otherwise H-terminated Si(001)-2×1, band of the antisymmetric Si-C stretch of C bonded to four Si (mixed with the Si-Cl stretch of Cl bonded to Si; the lower in wavenumber of 2 such; one mode per cell) at the reacting site after the step SiH2Cl2(g) → SiH2Cl* + Cl* (at the two atoms of one dimer (bare Si and bare C)), 2.4 nm² supercell by GGA-PBEsol (remark: not checked against measurements; the product may have lower forms) => infrared band strength per cell for out-of-plane polarisation 28 km/mol
perovskite BaZrO3 with 2 In for Zr and 1 O vacancy in 8 formula units, lowest arrangement found, stress-free, space group Pmm2, pseudocubic axes a ≤ b ≤ c by GGA-PBEsol (remark: not checked against measurements; includes local shifts around the defects) => polar displacement parallel to a averaged over zirconium sites 0.022 Å, site-averaged Zr polar displacement δ<sub>b</sub> 0.000 Å, c component of the average Zr polar displacement 0.000 Å
aqueous conversion of [Ba(C3H2O4)(OH)(H2O)5]⁻ (distorted capped trigonal prismatic, singlet, ligand bound by 1 carboxyl O) to [Ba(C3H2O4)(OH)(H2O)4]⁻ (capped octahedral, singlet, ligand bound by 2 carboxyl O), balanced by liquid water; ligand, in any protonation state: malonate by LC-ωPBE-D3(BJ)/SMD//B3LYP-D4 with no outer waters (remark: not checked against measurements) => ΔG° at 25 °C -9.0 kJ/mol
uncovered 4H-SiC(11-20), etch step Br2(g) → Br (on 1 C and 1 Si) + Br (on 1 Si) (Br2 breaking its Br-Br bond), surface unit cell of 1.07 nm² by r2SCAN+rVV10 => zero-point correction to the activation barrier from the adsorbed state 0.00 eV, change in zero-point energy from the separated reactants to the transition state 0.00 eV, ZPVE correction to the adsorption energy before reaction 0 eV, reaction ZPE change, ΔZPE_rxn (product minus separated reactants) 0.02 eV
gaseous SnMe3(tBu), name: (tert-butyl)trimethyltin by binary-encounter-Bethe (BEB) theory on G0W0 levels//ωB97X-D3(BJ) (remark: not checked against measurements) => electron-impact total ionization cross section (TICS) at 70 eV 26.3 Å², electron-impact total ionization cross section (TICS) at 100 eV 25.1 Å², electron-impact total ionization cross section (TICS) at 200 eV 19.3 Å², electron-impact total ionization cross section (TICS) at 500 eV 11.1 Å², electron-impact total ionization cross section (TICS) at 1000 eV 6.64 Å²
Ni(CO)4 adsorbed on Al-terminated NiAl(100) by optB88-vdW//rev-vdW-DF2 (remark: the same calculation in rev-vdW-DF2 missed its lab check on binding energies; some starts fell apart, so it may be short-lived) => adsorption free energy in the harmonic approximation at 200 °C and 10 Pa -0.79 eV, adsorption free energy in the harmonic approximation at 300 °C and 10 Pa -0.49 eV, adsorption free energy in the harmonic approximation at 400 °C and 10 Pa -0.19 eV
monoclinic ZrO<sub>2</sub>, complex of a Si atom occupying a Zr lattice site and an Al atom occupying a Zr lattice site (Si<sub>Zr</sub>–Al<sub>Zr</sub>), charge 0, spin 1/2, about C1 symmetry, nucleus: O with 1 O at 2.12 Å and 3 Zr at 2.16 to 2.22 Å, with the most spin by r2SCAN on HSE06 geometries (remark: a lower, rearranged state exists) => ¹⁷O nuclear quadrupole coupling e²Qq/h -7.43 MHz, atomic spin population (Voronoi partitioning) 0.538 electrons
aqueous OH⁻ attack on the Si-H bond of Si(SiH<sub>3</sub>)<sub>2</sub>(OH)-H, a cluster model of silicon, in the presence of N(CH<sub>3</sub>)<sub>4</sub>⁺, 3 additional explicit water molecules, 1 M preassociated etchant, associative pathway by LC-ωPBE-D3(BJ)/SMD//B3LYP-D4 (remark: this method missed its lab check; no saddle was found, so a constrained structure stands in for it) => Gibbs free energy of TS2 (Si–H bond cleavage) relative to the separated reactants at 25 °C 45.1 kJ/mol
bare TiN(100) facet, reaction SiH3(NiPr2) → SiH3* + NiPr2* (dissociative adsorption), surface cell area 1.16 nm² by r2SCAN+rVV10 (remark: its electronic state is in doubt) => zero-point energy correction to the activation energy from the adsorbed state -0.08 eV, ZPE contribution to the saddle-point energy relative to the separated reactants -0.02 eV, change in zero-point energy on adsorption, before reaction 0.06 eV, difference in zero-point energy between the product and the separated reactants (product minus reactants) -0.02 eV
C_O + H near the interface of amorphous HfO<sub>2</sub> on amorphous In<sub>3</sub>GaZn<sub>2</sub>O<sub>8</sub>, distance from interface 1 into the amorphous In<sub>3</sub>GaZn<sub>2</sub>O<sub>8</sub>: 0.5 Å by HSE06 hybrid DFT (remark: one site in one model; the passivant doesn't stay bonded at the defect) => M<sub>tot</sub> (spin) for charge state +4 1 Bohr magnetons, Hirshfeld spin moment of the Ga atom carrying the most spin, charge state +4 0.32 Bohr magnetons
clean GaAs (110) facet, reaction H2S(g) → SH* + H* (dissociative adsorption; SH goes to the Ga atom and H to the As atom) at two bonded surface atoms (bare Ga and bare As), surface cell area 1.35 nm² by r2SCAN+rVV10 => Bader net atomic charge on the reacting As atom, transition state -0.61 e, Bader net atomic charge on the reacting Ga atom, transition state 0.84 e, Bader net atomic charge on the reacting S atom, transition state -0.34 e, Bader net atomic charge on the reacting H atom, transition state 0.08 e
α-quartz GeO<sub>2</sub> [P3<sub>1</sub>21, #152], S diffusing interstitially, path: the lowest for long-range travel along one line, charge 0 by r2SCAN meta-GGA (remark: a rival form or path lies close; not checked against measurements) => activation volume for migration (positive when the barrier increases with pressure) -8.1 Å³, slope of migration energy vs. tensile biaxial strain in the (001) plane 78 meV/%, (∂E<sub>m</sub>/∂ε)_min over orientations, uniaxial stress along [100], tension positive 24 meV/%, max. dE_m/dε over orientations (uniaxial stress ∥ [100], tensile ε > 0) 28 meV/%